When the reaction MoO2Br2 → MoOBr2(H)* + O* (in which its Mo-O bond parts, with what it took from the surface in brackets) on Si(100)-2×1:H, with a single H on every dimer atom (slab cell with a surface area of 1.18 nm²) is calculated with r2SCAN+rVV10 (remark: this method missed its lab check on barriers), the activation barrier from the adsorbed state is 0.88 eV, the transition-state energy referenced to the reactants at infinite separation is 0.41 eV and the largest on-path barrier, referenced to a local minimum along the path is 0.96 eV.
We ran optB88-vdW//rev-vdW-DF2 on the SiClI–TiSi2(131) adsorption system (Strukturbericht C54 substrate, Si/Ti termination, Miller indices in the a < b < c setting) (remark: the same calculation in rev-vdW-DF2 missed its lab check) and found that its ΔE_form (ref. HCl(g), SiH4(g), HI(g), H2(g)) is -3.84 eV.
When a Zn atom (neighbours O at 1.86, 1.87 and 1.89 Å; nearest metal Ga at 2.75 Å; 2.62 Å from the defect) at an O vacancy (charge +2; the missing O was bonded to 1 In and 2 Zn; nearest metals Zn at 2.6 Å, Zn at 2.7 Å, In at 3.1 Å, Zn at 3.5 Å and Ga at 3.6 Å) in amorphous InGaZnO4 generated with a cooling rate of 270 K/ps is calculated with r2SCAN (remark: such values missed their lab check; a learned potential made the glass; includes a lasting rearrangement of the glass), the QCC C_Q for Zn-67 is 49.5 MHz and the η (EFG) is 0.36.
We ran ωB97M-V//PBE0-D3(BJ) on the gas-phase reaction SnMe3Ph → SnMe3 + Ph (remark: not checked against measurements) and found that its DH_298 (bond dissociation enthalpy) is 334.4 kJ mol⁻¹, its reaction Gibbs free energy at 298 K and 1 bar is 284 kJ mol⁻¹, its reaction Gibbs free energy at 500 K and 1 bar is 247 kJ mol⁻¹ and its reaction Gibbs free energy at 700 K and 1 bar is 211 kJ mol⁻¹.
We ran HSE06-D3(BJ)//r2SCAN+rVV10 on the reaction [C2H3O2]* + Hf(OtBu)4 → OtBu* + [C2H3O2]Hf(OtBu)3* (Hf(OtBu)4 = tetrakis(tert-butoxo)hafnium) at a full inhibitor layer of acetic acid (bound by AcOH + OH* → C2H3O2* + H2O; 6.7 per nm²) on amorphous HfO2 with 6.7 OH per nm² (1.19 nm² cell) (remark: not checked against measurements; one patch of a glass that a learned potential made; other bonds change too) and found that its reaction energy before product desorption, relative to the separated reactants is 0.87 eV.
When one Ar atom in organosilicate glass (SiCOH) with two methyl groups to three Si (modelled as Si27C18O45H54) (at one cell's bottleneck, centred 1.14 Å from the nearest atom of the undisturbed glass, closest contact Ar to H 2.66 Å) is calculated with rev-vdW-DF2 on r2SCAN+rVV10 geometries (remark: not checked against measurements; the glass is a bond-switching model), the Ea for permeation (highest transition state on the easiest route through the glass vs. the free gas) is 0.75 eV and the diffusion activation energy ED (maximum along the most favourable pathway through the glass, measured from the most stable site) is 0.88 eV.
When interstitial Na in zinc-blende GeSi in F-43m (ordered model, charge +1, no free-carrier scattering, 1e20 defects/cm³) is calculated with r2SCAN + T-matrix and Boltzmann transport (remark: this method missed its lab check on dopants that give free carriers; the real, disordered material conducts heat much less well), the phononic thermal conductivity kph at 200 K is 125 W/m·K, the phononic thermal conductivity kph at 400 K is 66.7 W/m·K and the phononic thermal conductivity kph at 600 K is 46.4 W/m·K.
We ran r2SCAN on r2SCAN+rVV10 geometries on a surface N atom (bonded to 2 Si, and to Al of the adsorbate; 0.4 Å below the adsorbate-free surface's top heavy atom; one of 3 alike) beside reacted AlMe3 (split into Al (on N) and 3 × CH3 (on Si)) on bare (0001) β-Si3N4 (areal coverage of 0.67 per square nanometer) (remark: the surface is metastable, as it has a lower form; other products may be lower) and found that its ground-state QTAIM charge of N is -2.30 e and its Bader charge on N in the core-hole state, including the charge of the hole is -1.72 e.
We ran DD-PBE0 on HSE06 geometries on the F interstitial (F_i) in alpha-quartz SiO2 (charge 0, spin 1/2, about C1 symmetry, nucleus: Si with 4 O at 1.61 to 1.62 Å, 6.52 Å from the atom with the most spin) and found that its Voronoi atomic spin population ρ is 0.000 electrons.
We ran r2SCAN on the Σ11 (332)[1-10] symmetric tilt grain boundary in diamond-cubic Ge (remark: from thin grains and few k-points, so it can be tenths of an eV off; may depend on the cell's size) and found that its highest filled level measured from the bulk valence band maximum is -0.09 eV and its lowest unoccupied level relative to the bulk conduction band minimum is -0.20 eV.
We ran PW6B95-D3(BJ)//ωB97X-D3(BJ) on the bimolecular gas-phase exchange Rh(CH2CHCH2)(CO)2 + Al(CH3)3 → Rh(CH3)(CO)2 + Al(CH2CHCH2)(CH3)2 (remark: not checked against measurements) and found that its enthalpy of the singlet transition state for step 1 of 2 relative to the separated reactants at 298 K is 24.9 kJ mol⁻¹.
When a vacant Ga site (Va_Ga) in cubic GaAs (charge -1, spin 1, about C3v symmetry, nucleus: Ga with 4 As at 2.45 to 2.46 Å, 4.86 Å from the atom with the most spin, mean of 3 alike) is calculated with r2SCAN on HSE06 geometries (remark: probably depends on the cell's size; the isotropic part lacks core polarization; in a test radical the isotropic part was over 25% off the all-electron value), the Fermi contact term for ⁶⁹Ga is -6.36 MHz and the b(⁶⁹Ga) (axial hf term, A∥ = a + 2b) is -0.19 MHz.
When a Zn atom (with a share of the trapped electrons; neighbours O at 2.02, 2.04 and 2.11 Å; nearest metal In at 2.65 Å; 3.28 Å from the defect) at interstitial H (charge -1; as a hydroxyl; nearest metals In at 2.5 Å, Zn at 2.6 Å, In at 2.7 Å, In at 2.9 Å and In at 2.9 Å) in a-InZnO (In:Zn = 2:1) is calculated with HSE06 on r2SCAN geometries (remark: such values missed their lab check; a learned potential made the glass; it may ionize in a larger cell; metals trap two of the electrons, and in HSE06 such forms are almost never as stable as charge +1; includes a lasting rearrangement of the glass; the sign means little, as η is near 1), the QCC C_Q for Zn-67 is 14.9 MHz and the η (EFG) is 0.91.
We ran LDA on r2SCAN+rVV10 geometries on a free-standing (011) slab of polar orthorhombic (Pca21) Hf0.5Zr0.5O2 with 5 cation layers (Ps along c, interleaved Hf and Zr atomic layers, nothing adsorbed) (remark: not checked against measurements) and found that its energy of the parent bulk crystal relative to the bulk monoclinic (P21/c) phase is 43.3 meV per cation.
When the second intermediate in the aqueous cleavage of the Si-Ge bond of SiH2(OH)-GeH3 (a cluster model of SiGe) by HF (3 further explicit waters, etchant at 1 mol/L, associative path; at this point: with the bond broken and a new group on the center) is calculated with ωB97M-V/SMD//B3LYP-D4, the IAO net charge q(Si) of the central atom is 1.45 e, the intrinsic atomic orbital (IAO) charge of the departing germanium is -0.32 e and the Wiberg bond index (WBI) for the new Si-F bond is 0.61.
When the reaction SiH2I* → SiH2* + I* on Si-terminated TiSi(210) (axes b < c < a) is calculated with harmonic transition-state theory on r2SCAN+rVV10//rev-vdW-DF2 (remark: the same calculation in rev-vdW-DF2 missed its lab check on barriers; the saddle has no imaginary mode on a rigid slab), the decadic logarithm of the forward rate coefficient in s⁻¹ at 200 °C is 11.3, the decadic logarithm of the forward rate coefficient in s⁻¹ at 300 °C is 11.5, the decadic logarithm of the forward rate coefficient in s⁻¹ at 400 °C is 11.6 and the log10 of the backward rate constant in site⁻¹ s⁻¹ at 300 °C and unit coverages is 10.9.
We ran r2SCAN on C on Si's site near the interface of SiO2 on 4H-SiC(1-100) (2.0 Å into the 4H-SiC from interface 1, at a site bonded to 4 C) (remark: one site in one model; one charge is only metastable; includes a wider rearrangement of the stack; the same calculation in HSE06 missed its lab check) and found that its E(+2/+1) − EV in terms of the 4H-SiC valence band edge is -1.40 eV.
When H interstitial in amorphous In-Zn-O (In:Zn = 1:1) (structure 5, 162 atoms per cell, EF = EC, μ = ½E(H2)) is calculated with HISS (remark: a learned potential made the glass; the activation energy is too high, to judge by measurements), the combined formation (lowest) and long-range migration energy, E_f + Eb, in the +1 charge state is 0.19 eV.
When gaseous MoHCl3 (name: trichlorohydridomolybdenum) is calculated with ωB97M-V without VV10//ωB97X-D3(BJ), the dipole moment is 0.30 D.
We ran transition-state theory on PBE0-D3(BJ) with Lindemann falloff on the gas-phase reaction Ti(CH3)2Cp2 → TiCp2 + C2H6 (remark: the same calculation in ωB97M-V missed its lab check on main-group rates; the products need a change of spin) and found that its log10 of the first-order rate constant in s⁻¹ at 300 °C under 100 Pa of N2 is -1.8.
We ran HSE06 on tetragonal Sn2ZnLu in P4/nmm (r2SCAN-optimized geometry) and found that its mean Fermi velocity vF is 9.91 ×10⁵ m/s.
We ran rev-vdW-DF2//r2SCAN+rVV10 on the reaction Al* + 3 CF3COOH(g) → Al vacancy holding 3 H + Al(CF3COO)3(g) at a top Al atom (originally bonded to 3 O) on clean amorphous Al2O3 surface (A = 1.11 nm² per surface cell) (remark: r2SCAN+rVV10 missed its lab check on which materials etch; one patch of a glass that a learned potential made) and found that its total reaction energy per atom removed is -2.48 eV.
We ran ωB97M-V with measured sublimation enthalpies and rev-vdW-DF2's formation energy of the solid on the net deposition reaction TaI5 (g) + 13⁄2 SiH3Cl (g) -> TaSi2 (s) + 5⁄4 SiI4 (g) + 13⁄4 SiH2Cl2 (g) + 13⁄2 H2 (g) (remark: this method missed its lab check) and found that its enthalpy change of the reaction at 298 K is -2.77 eV.
When Gd/F co-substituted polar orthorhombic Hf0.5Zr0.5O2, Gd at 3.12% of the cation sublattice and F at 1.56% of the anion sublattice (fully relaxed, single Zr16Hf15GdO63F SQS) is calculated with HSE06 (remark: not checked against measurements), the mean optical dielectric constant is 4.51.
When the antipolar Pbca polymorph of HfO2 co-substituted with lanthanum (3.12% of metal sites) and gadolinium (3.12% of metal sites) and compensated by oxygen vacancies (1.56% of oxygen sites) (fully relaxed, single Hf30LaGdO63 SQS) is calculated with HSE06 on r2SCAN+rVV10 geometries (remark: not checked against measurements; 4f levels left out), the HOMO energy relative to the polar Pca2_1 phase, anion-aligned is -0.08 eV and the conduction-band offset relative to the polar Pca21 phase (anion-aligned) is 0.14 eV.
We ran DD-RSH-CAM + a hydrogenic model with r2SCAN's band mass on the Na interstitial (Na_i) in cubic ordered InAs0.25P0.75 in P-43m (ordered phase of the alloy) (remark: a lower state may be missing; this method missed its lab check) and found that its (+1/0) charge transition level above the VBM is 1.18 eV and its donor ionization energy (+1/0) is 0.00 eV.
When the 180° domain wall on the (11-20) plane in wurtzite Al0.667Sc0.167Y0.167N (a-plane (armchair) inversion domain boundary, one random occupation of 240 lattice sites) is calculated with r2SCAN+rVV10, the single-domain lattice constant a is 3.310 angstrom and the monodomain lattice parameter c is 5.057 angstrom.
When wurtzite Ga0.75Sc0.25N with In on 8.33% of the cation sites (stress-free, one quasi-random Ga32Sc12In4N48 cell, single domain) is calculated with r2SCAN (remark: the same calculation in r2SCAN+rVV10 missed its lab check), the piezoelectric strain constant d33 is 8.8 pm/V, the piezoelectric strain constant d31 is -3.6 pm/V, the piezoelectric strain constant d15 is -3.5 pm/V and the effective piezoelectric coefficient d33,f of a clamped film along c is 5.59 pm/V.
When the gas-phase dissociative electron attachment e⁻ + SnFBr3 → SnFBr2⁻ + Br is calculated with B2GP-PLYP-D3(BJ)//ωB97X-D3(BJ) (remark: not checked against measurements), the thermodynamic threshold energy at 0 K is -1.11 eV.
When a single Zn impurity in OSG (SiCOH) with a CH3/Si ratio of 1 (for q = 0, averaged over cells with only the lowest-energy site of each counted) is calculated with r2SCAN (remark: the glass is a bond-switching model), the electrons lost by Zn according to Bader charge analysis is 0.33 e and the net magnetic moment (spin) is 0 μ_B.
We ran HSE06 on an adatom of F on free-standing monolayer GaSe (remark: the same atoms are lower as another defect; such sites, shapes and spins missed their lab check) and found that its out-of-plane height of F above the monolayer's outer atomic plane in the 0 charge state is 2.25 angstrom, its Bader net charge on fluorine in charge state 0 is -0.75 e, its net spin polarization N_↑ − N_↓ in the -1 charge state is 0.0 μ_B, its d(F–Ga) to the nearest neighbour at q = -1 is 1.79 angstrom, its out-of-plane height of F above the monolayer's outer atomic plane in the -1 charge state is 2.18 angstrom and its Bader net charge on fluorine in charge state -1 is -0.77 e.
We ran PBEsol + Kubo-Greenwood on Ru randomly substituted for Al in cubic AlRu in Pm-3m (11.8 defects per 100 lattice sites, i.e. 24% of the Al sublattice, static lattice, directionally averaged) (remark: not checked against measurements; run without spin, though such a defect may be magnetic) and found that its residual (zero-temperature) resistivity is 129 micro-ohm cm and its ratio of residual resistivity ρ0 to defect content is 11 μΩ cm per % of sites.